Calculated properties

Q: What does HSE06 hybrid DFT give for Sr2Mn4Si3Ge (#38) (under 6 GPa pressure)?
A: The net magnetization is 1.35 μB/atom.

Q: What does OFR2 give for MgRu4Ga3 (#166)?
A: The density of states within about 0.2 eV of the Fermi energy is 1.027 states/eV per atom.

Task: estimate the vdW-DF2 result for Hf5Cd4Al (#123) (biaxially strained by +0.5% in the (001) plane).
Answer: density of states within about 0.2 eV of the Fermi energy 0.910 states/eV per atom

Q: What does GGA-PBEsol give for Cu4ZnAl (P-1) (remark: doubtful: it relaxed to a cell whose proportions differ from the given one's by over 8%)?
A: The cell volume per atom is 12.2 Å³ per atom.